Q: What does r2SCAN meta-GGA give for LiMnPO4 in Pna2_1?
A: The site magnetic moment (max.) is 4.06 μB, the volume magnetization μ0M is 0.00 T and the energy of the lowest non-ferromagnetic order relative to the ferromagnetic state is -4 meV per magnetic atom.
In experiments on LiMnPO4 (olivine, Pnma), the ordered moment is 5.2 μB (for Mn, neutron diffraction).